When n-type carriers in CuLuO2 [R-3m] is calculated with r2SCAN + SOC, the largest ratio of power factor to scattering time at 300 K with a thermopower of at least 100 μV/K in magnitude is 3.7 ×10¹⁰ W/(m K² s). We ran r2SCAN + SOC on valence-band holes in Be2SeS [P-4m2] and found that its largest ratio of power factor to scattering time at 300 K is 9.2 ×10¹⁰ W/(m K² s), its largest ratio of power factor to scattering time at 600 K is 34 ×10¹⁰ W/(m K² s) and its largest ratio of power factor to scattering time at 900 K is 69 ×10¹⁰ W/(m K² s). When valence-band holes in ZnK4P2 [R-3m] is calculated with r2SCAN + SOC (remark: The undoped crystal's own electrons and holes change the coefficient by 10 μV/K or more up to 10¹⁸ per cm³ at 900 K, and the second set's often at heavier doping and lower temperature too. Those values hang on the gap, and on giving electrons and holes the same relaxation time. r2SCAN usually makes a gap too narrow. HSE06 gives these bands a gap of 1.69 eV), the largest ratio of power factor to scattering time at 300 K is 16 ×10¹⁰ W/(m K² s), the largest ratio of power factor to scattering time at 600 K is 17 ×10¹⁰ W/(m K² s) and the largest ratio of power factor to scattering time at 900 K is 17 ×10¹⁰ W/(m K² s). We ran HSE06 + SOC on valence-band holes in Dion–Jacobson perovskite Nb3Sr2RbO10 and found that its largest ratio of power factor to scattering time at 300 K is 25 ×10¹⁰ W/(m K² s), its largest ratio of power factor to scattering time at 600 K is 41 ×10¹⁰ W/(m K² s) and its largest ratio of power factor to scattering time at 900 K is 51 ×10¹⁰ W/(m K² s). We ran r2SCAN + SOC on valence-band holes in TaSbO4 [Pnna] and found that its largest ratio of power factor to scattering time at 300 K is 14 ×10¹⁰ W/(m K² s), its largest ratio of power factor to scattering time at 600 K is 29 ×10¹⁰ W/(m K² s) and its largest ratio of power factor to scattering time at 900 K is 38 ×10¹⁰ W/(m K² s). We ran r2SCAN + SOC on holes in BaYCuSe3 [Cmcm] (remark: The undoped crystal's own electrons and holes change the coefficient by 10 μV/K or more up to 10¹⁸ per cm³ at 900 K, and the second set's often at heavier doping and lower temperature too. Those values hang on the gap, and on giving electrons and holes the same relaxation time. r2SCAN usually makes a gap too narrow. HSE06 gives these bands a gap of 1.68 eV) and found that its largest ratio of power factor to scattering time at 300 K is 5.0 ×10¹⁰ W/(m K² s), its largest ratio of power factor to scattering time at 600 K is 15 ×10¹⁰ W/(m K² s) and its largest ratio of power factor to scattering time at 900 K is 25 ×10¹⁰ W/(m K² s). We ran r2SCAN + SOC on n-type carriers in Cd2TeSe [P-4m2] and found that its largest ratio of power factor to scattering time at 300 K is 1.1 ×10¹⁰ W/(m K² s), its largest ratio of power factor to scattering time at 600 K is 3.2 ×10¹⁰ W/(m K² s) and its largest ratio of power factor to scattering time at 900 K is 5.8 ×10¹⁰ W/(m K² s). When n-type carriers in SmCsS2 [P6_3/mmc] is calculated with r2SCAN + SOC, the largest ratio of power factor to scattering time at 300 K is 11 ×10¹⁰ W/(m K² s), the largest ratio of power factor to scattering time at 600 K is 30 ×10¹⁰ W/(m K² s) and the largest ratio of power factor to scattering time at 900 K is 51 ×10¹⁰ W/(m K² s). We ran HSE06 + SOC on valence-band holes in GaCdAsS [R3m] and found that its largest ratio of power factor to scattering time at 300 K is 5.8 ×10¹⁰ W/(m K² s), its largest ratio of power factor to scattering time at 600 K is 18 ×10¹⁰ W/(m K² s) and its largest ratio of power factor to scattering time at 900 K is 34 ×10¹⁰ W/(m K² s). When n-type carriers in RhBiTeO6 [P-31c] is calculated with HSE06 + SOC, the largest ratio of power factor to scattering time at 300 K is 15 ×10¹⁰ W/(m K² s), the largest ratio of power factor to scattering time at 600 K is 32 ×10¹⁰ W/(m K² s) and the largest ratio of power factor to scattering time at 900 K is 40 ×10¹⁰ W/(m K² s). We ran r2SCAN + SOC on valence-band holes in Zr2CaSrO6 [Cmmm] and found that its largest ratio of power factor to scattering time at 300 K is 24 ×10¹⁰ W/(m K² s), its largest ratio of power factor to scattering time at 600 K is 57 ×10¹⁰ W/(m K² s) and its largest ratio of power factor to scattering time at 900 K is 74 ×10¹⁰ W/(m K² s). When valence-band holes in Bi4Ca3Ba2 [P2_1/c] is calculated with HSE06 + SOC, the largest ratio of power factor to scattering time at 300 K is 6.9 ×10¹⁰ W/(m K² s), the largest ratio of power factor to scattering time at 600 K is 12 ×10¹⁰ W/(m K² s) and the largest ratio of power factor to scattering time at 900 K is 14 ×10¹⁰ W/(m K² s).